We ran HSE06 hybrid DFT on a (0 1 0) slab of Sn2Ge3S2Se3 [No. 8] (t_film = 5.9 Å) and found that its calculated band gap is 0.8 eV.
We ran MACE-MPA-0 (machine-learned potential) on LaRuIrAsP [C2221] (remark: doubtful: it relaxed to a cell whose proportions differ from the given one's by over 8%) and found that its energy of formation is -0.9 eV per atom.
We ran HSE06 hybrid DFT on Se substituting for O in zircon-type ScVO4 [I41/amd] (1 in 24) and found that its substitution energy is 4.9 eV.
When Ru2Ir2CuAl3 [R-3m] is calculated with PET-OMAD-S (machine-learned potential) (remark: without LO-TO splitting), the top optical phonon is 349 cm⁻¹.
When Ba3Fe2O8 [R-3m] is calculated with r2SCAN meta-GGA, the energy of formation is -2.2 eV per atom.
When Mg3Lu4Co2 [P2/m] is calculated with r2SCAN meta-GGA, the energy of formation is -0.1 eV per atom.
We ran r2SCAN meta-GGA on SrMg2In9 [No. 123] (remark: doubtful: the k-mesh, or the interpolation on it, may be too coarse) and found that its lattice constant a is 4.757 Å and its lattice constant c is 13.54 Å.
We ran r2SCAN meta-GGA on gold on the magnesium site in MgYAl4 [No. 164] (1/6 substitution) and found that its density of states within about 0.4 eV of the Fermi level is 0.406 states/eV per atom.
When a neutral Hg-on-Rh antisite in RhHg2 [P4/mmm] (24-atom cell, Rh-rich) is calculated with r²SCAN+SOC, the defect formation energy is 1.1 eV.
We ran PET-OMat-S (machine-learned potential) on a neutral interstitial hydrogen atom in MnFeBr4 [No. 166] (24-site supercell, all Δμ = 0 relative to the elemental phases) (remark: doubtful: it includes the strain energy of another functional's geometry) and found that its defect formation energy is 0.9 eV.
We ran HSE06 hybrid DFT on the (10-10) surface of Zr3FeAl3Si2 [P-62m] (22.8 Å film) (remark: doubtful: it includes the strain energy of another functional's geometry) and found that its surface energy is 1.6 J/m².
When YRhP [No. 109] is calculated with HSE06 hybrid DFT, the density of states within about 0.4 eV of the Fermi level is 0.362 states/eV per atom.
We ran DFT-LDA on gold on the molybdenum site in ε-molybdenum trioxide (1/8 substitution) and found that its net spin moment of the cell is 0.999 μB and its largest spin moment on one atom is 0.668 μB.
We ran r²SCAN+SOC on a (10-10) slab of YScPd [No. 189] (t_film = 18.3 Å) and found that its calculated band gap is 0.0 eV.
We ran DFT (PBEsol) on a neutral cesium vacancy defect in Cs2TiBr5I [No. 107] (36-site supercell, all Δμ = 0 relative to the elemental phases) and found that its defect formation energy is 4.4 eV.
We ran r2SCAN meta-GGA on a (1 0 0) slab of YRh2B2C [No. 139] (t_film = 3.7 Å) and found that its work function is 4.1 eV.
When a (1 0 1) slab of Ti2VGe2 [No. 127] (t_film = 9.3 Å) is calculated with r2SCAN meta-GGA, the surface energy is 2.2 J/m².
We ran HSE06 hybrid DFT on germanium on the bismuth site in ScTl2BiS4 [No. 10] (1/4 substitution) and found that its calculated widest gap near the Fermi level is 0.521 eV and its calculated gap between filled and empty levels is 0.000 eV.
We ran r2SCAN meta-GGA on a (1 0 0) slab of HfZrBi [No. 62] (t_film = 11.2 Å) and found that its work function is 3.2 eV.
We ran BLYP on cadmium on the indium site in SrScPt2In [No. 119] (1/5 substitution) and found that its density of states within about 0.4 eV of the Fermi level is 0.676 states/eV per atom.
When Cu2Sb2S5 [No. 12] is calculated with HSE06+D3(BJ), the density of states within about 0.2 eV of the Fermi level is 0.440 states/eV per atom.
When a (0 0 1) slab of AuCu3Al2 [No. 141] (t_film = 17.2 Å) is calculated with r2SCAN meta-GGA, the work function is 4.6 eV.
We ran SevenNet-0 (machine-learned potential) on MgFe6P4 [No. 187] and found that its bulk modulus is 139 GPa.
We ran DFT (PBEsol) on a neutral rhodium vacancy defect in CaMg2Rh [No. 62] (32-site supercell) and found that its density of states within about 0.4 eV of the Fermi level is 0.516 states/eV per atom.
When Fe3CoPd4Mn4Ni4 [P2/m] is calculated with HSE06 hybrid DFT, the net moment is 1.9 μB per atom.
When H substituting for O (next to 2 Ga and 1 Ta) in wolframite-type GaTaO4 [P2/c] (1 in 16) is calculated with DFT (PBEsol) (remark: doubtful: differences from other cells or methods may come from unequal k-meshes, smearings or other settings), the largest spin moment on one atom is 0.221 μB.
We ran DFT (PBEsol) on a (1 0 1) slab of Sr2Cu [No. 140] (t_film = 12.9 Å) and found that its density of states within about 0.2 eV of the Fermi level is 0.742 states/eV per atom.
When Zn4Sn3SiP8 [No. 5] is calculated with HSE06 hybrid DFT, the mean electron mass is 0.38 electron masses.
When S substituting for As in In3AlAsSb3 [Amm2] (1 in 4) is calculated with WC (remark: doubtful: it includes the strain energy of another functional's geometry), the substitution energy is -0.3 eV.
When Nb2B3 [No. 63] is calculated with HSE06 hybrid DFT, the density of states within about 0.4 eV of the Fermi level is 0.235 states/eV per atom.
We ran WC on a neutral Mg vacancy in Mg2ZrO4 [C2/m] (42-atom cell) and found that its net spin moment of the cell is 2 μB and its largest spin moment on one atom is 0.569 μB.
We ran HSE06 hybrid DFT on the (100) surface of Pt2NiZn [I4/mmm] (5.8 Å film) (remark: doubtful: it includes the strain energy of another functional's geometry) and found that its surface energy is 1.9 J/m².